Within GGA-PBEsol, Ta4IrCu3 (Pmmm) (remark: without LO-TO splitting) is found to have a highest phonon wavenumber at q = 0 (without LO–TO splitting) of 213 1/cm.